According to r2SCAN meta-GGA, an O atom (bonded to 3 In and 1 Ga; 3.04 Å from the defect) at an O vacancy holding one H (charge -1; as H on metal; the missing O was bonded to 1 In, 1 Ga and 1 Zn; nearest metals In at 1.7 Å, Zn at 1.8 Å, Ga at 2.3 Å, In at 3.7 Å and In at 4.2 Å) in low-density a-InGaZnO4 model with ρ = 4.75 g·cm⁻³ (remark: such values missed their lab check; a learned potential made the glass; metals trap two of the electrons, and in HSE06 such forms are almost never as stable as charge +1) has a nuclear quadrupole coupling constant C_Q of ¹⁷O of -2.72 MHz and an EFG asymmetry parameter η of 0.71.